PBE+D3(BJ) predicts that zinc monoselenide (ZnSe) (P4/nmm) (-1.5% biaxial strain in the (001) plane) has a length of lattice vector a of 4.011 Å, a cell length c of 5.312 Å, a mass per unit volume of 5.609 g cm⁻³, a mean nearest-neighbour (NN) spacing of 2.511 Å, a shortest Zn–neighbor distance in the first coordination shell of 2.511 Å and a longest Zn–X distance (X = first-shell neighbor) of 2.511 Å. In experiments on unstrained ZnSe (cubic, F-43m), the density is 5.262 g/cm³ (single crystal, 298 K).

PBE+U gives SrSmNiO4 (Cmcm) a length of lattice vector a of 5.371 Å, a b-axis length of 12.32 Å and a cell length c of 5.414 Å.